Calculated properties

We ran PET-MAD-S 1.6 (machine-learned potential) on a sheet of TaNbSn4Se12 and found that its ΔE_mix vs. isostructural 2D NbSn2Se6 and 2D TaSn2Se6 is -0.499 meV per atom.